Simulation summary

tetragonal Ni2LaSb2 in P4/nmm was studied in DFT (PBEsol), where its volume equals 19.7 Å³/atom.